DFT results

Within DFT (r2SCAN), indium tantalum oxide (InTaO₃) [Fd3̄m] is found to have a formation enthalpy of -2.4 eV atom⁻¹.
indium aluminum sulfide (InAlS₂) [R3m] was studied in HSE06+D3, where its V/N equals 23 Å³ per atom.
Within r²SCAN+rVV10, a (103)-oriented surface of GeTe₄ [I4̄2d] (remark: perhaps lowered by a distortion) is found to have a surface energy per unit area of 0.3 J/m2.
Within DFT (r2SCAN), the Zr-Mn-Co-Ga compound ZrMnCo₄Ga₂ [R3̄m] is found to have a net spin moment of 0.7 μB/atom.
Within r²SCAN+U, NiGeB₂O₆ [R3̄] (temperature: 300) (remark: without scattering by spins) is found to have a lattice thermal conductivity along the most conductive direction at 300 K (BTE, r2SCAN+U) of 23.16 W/m-K, an orientation-averaged κ_ph at 300 K with all elements monoisotopic (Boltzmann transport, r2SCAN with a Hubbard U correction) of 21.87 W/m-K, a lattice thermal conductivity along the a axis at 300 K from the Boltzmann transport equation with r2SCAN+U of 23.16 W/m-K, a lattice thermal conductivity along the b axis at 300 K (BTE, r2SCAN+U) of 23.16 W/m-K and a lattice thermal conductivity along the c axis at 300 K (BTE, r2SCAN+U) of 17.05 W/m-K.
Within DFT (PBEsol), Ca3Cr2O8 [C2/c] is found to have a calculated band-gap energy of 0.0 eV.
Within r²SCAN+rVV10, the Li-Ir-In compound Li₃Ir₃In₂ [P4̄m2] is found to have a calculated band-gap energy of 0.0 eV.
the Ni-Rh-Be compound NiRhBe₆ [Fm3̄m] was studied in DFT (r2SCAN), where its V/N equals 9 Å³ per atom.